First-principles data

AlB3P3As (space group Pm) was studied in r2SCAN meta-GGA, where its lattice parameter along the a axis equals 5.676 Å, its unit-cell parameter b equals 3.382 Å, its unit-cell parameter c equals 5.956 Å, its ρ equals 3.300 g/cc, its average nearest-neighbor distance equals 2.037 Å and its conventional unit cell angle β equals 90.31 degrees.

Experimentally, Ga2O3 (C2/m) has a band gap of 4.85 eV (β, approximate). beta-Ga2O3 (space group C2/m) was studied in HSE06 hybrid DFT, where its computed band gap Eg equals 4.11 eV.

CuNi2Co3 (space group P4/mmm) was studied in DFT (PBEsol), where its polycrystalline shear wave velocity equals 3.347 km/s and its Debye temperature (elastic) equals 506.9 K.

Within PBEsol+D4, ordered RbLi2P0.5Sb0.5 (space group Pmm2) (remark: doubtful) is found to have a one-third of the trace of the high-frequency dielectric tensor of 6.237 and a mean long-wavelength refractive index of 2.497.

Mg2IrAl3 (space group R-3m) was studied in DFT (PBEsol), where its resistivity ρ at 300 K equals 23.0 uOhm cm.

Within r2SCAN meta-GGA, Al3PAs2 (space group P3m1) (+1.6% biaxial strain in the (0001) plane) is found to have a lattice parameter along the a axis of 4.028 Å, a unit-cell parameter c of 9.640 Å, a ρ of 3.208 g/cc, an average nearest-neighbor distance of 2.426 Å, a min. As–1NN distance of 2.457 Å and a distance from arsenic to the furthest atom in its first coordination sphere of 2.465 Å.

LiZn2AlO4 (space group I-42m) was studied in r2SCAN meta-GGA, where its formation enthalpy equals -2.28 eV/atom.

ordered ZrVSi0.25Ge0.75 (space group I4mm) was studied in HSE06 hybrid DFT, where its computed band gap Eg equals 0.00 eV.

Cs2SrCdBi2 (space group P-4m2) (on the lattice of Cs2SrMgBi2) was studied in HSE12, where its computed lowest direct bandgap equals 0.883 eV.

Within HISS, Sr2Mn2OSe2F2 (space group I4/mmm) is found to have a total magnetic moment per atom of 0.00 μB/atom.

PInO3 (space group Cmc21) was studied in r2SCAN meta-GGA, where its largest normal-mode wavenumber at the simulation cell's Brillouin-zone center equals 1064 cm^-1.

Within DFT (PBEsol), Sr3La4O9 (space group R32) (on the lattice of Ba3La4O9) is found to have a computed band gap Eg of 2.89 eV.